Computed values

* amorphous In-Ga-Zn oxide (In:Ga:Zn = 1:2:1), Ga atom (bonded to 4 O at 1.82 to 1.87 Å), defect-free, quenched sample 5: HSE06 on r2SCAN geometries (remark: such values missed their lab check; a learned potential made the glass) ⁷¹Ga C_Q 17.5 MHz
* solid Ga2(C12H26N2O2)2(Me)2 (C12H26N2O2 has SMILES CN(C)CCN(CC(C)(C)[O-])CC(C)(C)[O-]), molecular crystal, space group P21/c, 2 formula units per primitive cell, hypothetical packing copied from the Al analogue: rev-vdW-DF2 ρ 1.341 g cm⁻³, unit-cell length along the unique axis 15.145 Å